amorphous InGaZnO4 (cooled at 3 K/ps), Zn atom (bonded to 4 O and 1 H; to 5 O without the defect; 1.76 Å from the defect) at interstitial H (charge -1; as H on metal; nearest metals Zn at 1.6 Å, Zn at 1.8 Å, Ga at 2.8 Å, Ga at 3.0 Å and In at 3.1 Å); HSE06 on r2SCAN geometries (remark: such values missed their lab check; a learned potential made the glass; usually not the lowest form at this charge); quadrupole coupling C_Q of ⁶⁷Zn: 20.8 MHz